Calculated properties

Ca2SnTe3 [P-3m1, no. 164], (11-20) slab, 11.1 Å slab
functional: DFT (r2SCAN)
IP: 4.20 eV

alpha-Na3SbS4, (100) slab, 10.6 Å slab
functional: TM
IP: 6.23 eV

CuInS2 [Pna2_1, no. 33], (010) slab, 11.6 Å slab
functional: hybrid DFT (HSE06)
IP: 5.90 eV
expt.: CuInS2 (I-42d): ionisation energy 5.05 eV

SrNiTeO6 [P312, no. 149], (11-20) slab, 10.0 Å slab
functional: SCAN+rVV10
remark: doubtful: the cells may be in different spin or electronic states, so their differences needn't come from the stated change
IP: 6.41 eV

WMoSSe3 [P21/m], sheet, 1 layer
functional: DFT-LDA
remark: doubtful
IP: 5.78 eV

SrAl2As2 [P6_3/mmc, no. 194], (11-20) slab, 4.0 Å slab
functional: DFT (PBEsol)
IP: 3.56 eV

AcZnAsO [P4/nmm, no. 129], (101) slab, 3.8 Å slab
functional: hybrid DFT (HSE06)
IP: 4.06 eV

Y2CrMoCSi2 [Cm, no. 8], (010) slab, 3.7 Å slab
functional: hybrid DFT (HSE06)
IP: 3.69 eV

Tl2HfSe3 [P2_1/m, no. 11], 2D slab, 1-layer-thick film
functional: optB88-vdW
IP: 4.26 eV

KNaTl2O2 [Cm, no. 8], (010) slab, 3.5 Å slab
functional: WC
IP: 3.05 eV

CaPb2Te3 [Immm, no. 71], (010) slab, 12.8 Å slab
functional: HSE12
IP: 4.92 eV

GdZnPO [R-3m], (11-20) surface, 3.9 Å film
functional: DFT (r2SCAN)
IP: 4.72 eV

TlIO4 [I41/a], (100) surface, 8.8 Å film
functional: DFT-LDA
IP: 7.18 eV

PdP2S6 [C2, no. 5], 2D slab, 3 layers thick
functional: DFT-LDA
IP: 6.11 eV

ZrTiSe4 [C2/m, no. 12], 2D slab, 2 layers thick
functional: r2SCAN+D3(BJ)
IP: 5.61 eV

InGaAlP3 [Cmc2_1, no. 36], (110) slab, 3.9 Å slab
functional: DFT (PBEsol)
IP: 5.75 eV

Cs2ThH2S4 [P-1], (110) surface, 13.1 Å film
functional: hybrid DFT (HSE06)
IP: 5.41 eV

Ba2AuN [R-3m, no. 166], (11-20) slab, 6.0 Å slab
functional: hybrid DFT (HSE06)
IP: 3.17 eV

InSnI3 [C2/m, no. 12], (110) slab, 12.9 Å slab
functional: DFT (PBEsol)
IP: 5.32 eV

SrGeV2O8 [C2/m, no. 12], (100) slab, 4.2 Å slab
functional: MGGAC
IP: 6.95 eV

La3PAs2 [Immm, no. 71], (001) slab, 12.9 Å slab
functional: hybrid DFT (HSE06)
remark: doubtful: this k-mesh is coarse for a metal
IP: 3.63 eV

Si5CGe4 [Cm], (010) surface, 3.7 Å film
functional: DFT (PBEsol)
IP: 5.14 eV

Cu2HfSe3 [P2_1/m, no. 11], 2D slab, 1-layer-thick film
functional: rVV10
IP: 4.89 eV

MgZn3Se3Te [R3m, no. 160], (11-20) slab, 6.2 Å slab
functional: HISS+SOC
IP: 6.28 eV

Rb2PBr5, (100) thin film, ca. 12 Å thick, in the ordered crystal's own setting, outermost Br sites occupied by I
functional: DFT (PBEsol)
IP: 5.71 eV

HgS [Pmmn, no. 59], (100) slab, 4.2 Å slab
functional: SCAN+rVV10
IP: 6.07 eV
expt.: HgS (phase not stated): ionisation energy 5.9 eV (photoelectric threshold)

Ga2Te5 [Cmc2_1, no. 36], 2D slab, 1-layer-thick film
functional: r2SCAN+D3(BJ)
IP: 5.13 eV

monoclinic FeAsO4 [P21/c], (001) surface, 11.0 Å film
functional: r2SCAN+rVV10
remark: not the ground state
IP: 6.73 eV

GaBiO4 [Cmmm, no. 65], (010) slab, 10.1 Å slab
functional: HSE12
IP: 9.03 eV

Rb2PdO2 [Immm, no. 71], (010) slab, 6.1 Å slab
functional: hybrid DFT (HSE06)
IP: 1.69 eV

AgBi2S3Cl [P2_1/m, no. 11], (010) slab, 7.9 Å slab
functional: LAK
IP: 5.39 eV

In2AlAs2Sb [Cm, no. 8], (010) slab, 4.3 Å slab
functional: HSE12
IP: 5.70 eV